Simulation summary

GGA-PBEsol predicts that Zr2Au2In [P42/mnm] has a bulk modulus K of 140 GPa.

DFT-LDA predicts that Tl₅Te₃ [I4/mcm] has a near-Fermi-level density of states (DOS, window half-width ≈ 0.4 eV) of 0.445 states/eV per atom.

GGA-PBEsol gives a Cu_Sn center in SnHg₃S₄ [I4̄2m] (on 1 of 4 sublattice sites) a ΔE_sub of -0.5 eV.

BEEF-vdW predicts that a ZrTa₂N(100) slab [P4/nmm] (film thickness 6.6 Å) (remark: doubtful: it includes the strain energy of another functional's geometry) has a surface formation energy of 2.6 J/m2.

r²SCAN predicts that an YBiSe(100) slab [P4/nmm] (film thickness 8.4 Å) has an E_vac − E_CBM of 4.0 eV.

r2SCAN+D3(BJ) predicts that a sheet of Hf2Ta2S3Se5 [Pm] (2 layers) has an average nearest-neighbour interatomic distance of 2.550 Å, a thickness t measured between outermost atomic centres of 9.497 Å and an avg. interlayer spacing of 6.136 Å.

HSE predicts that a Vac_Si⁰ center (site 5 of 6) in SnSi₆ [C2/m] (42-atom cell, Si-rich growth conditions) (remark: doubtful: it includes the strain energy of another functional's geometry) has a ΔEf of 4.1 eV.

r²SCAN gives Cl substituting for Se (site 1 of 2) in Hg4SSe3 [Pmn21] (1 in 12) a unit-cell parameter a of 8.757 Å, a lattice parameter b of 7.568 Å, a lattice parameter c of 7.002 Å, an average bond length at the dopant site (4 nearest neighbors) of 2.944 Å and a volumetric strain based on volume per atom of 1.137 %.

r2SCAN+SOC predicts that a neutral B interstitial in SrPd4Si2 [P42/mnm] (28-atom cell) has a near-Fermi-level density of states (DOS, window half-width ≈ 0.4 eV) of 0.424 states/eV per atom.

HISS+SOC predicts that an ordered Mg₀.₂Cd₀.₄Zn₀.₄S(010) slab [Cm] (film thickness 3.9 Å) has an E_vac − E_CBM of 3.1 eV.

DFT-LDA predicts that FeRhNi₂ [P4/mmm] (remark: doubtful: it includes the strain energy of another functional's geometry) has an E_form of 0.0 eV/atom.

r²SCAN gives a Cu₂CdGeSeTe₃(010) slab [Cm] (film thickness 8.5 Å) an ionization energy of 5.2 eV.

r²SCAN predicts that a VMo₂C₂(112̄0) slab [R3̄m] (film thickness 7.4 Å) has a surface formation energy of 3.0 J/m2.

MS-B86bl gives SnTaVS₆ [Cm] a spin polarization P close to the Fermi level of 83.48 % and a maximum local spin moment of 1.649 μ_B.

GGA-PBEsol predicts that the (100) surface of HfGeTe [P4/nmm] (7.7 Å film) has a near-Fermi-level density of states (DOS, window half-width ≈ 0.2 eV) of 0.295 states/eV per atom.

rVV10 predicts that a sheet of manganese ditelluride [P3̄m1] (3 layers thick) has a work function φ of 4.8 eV.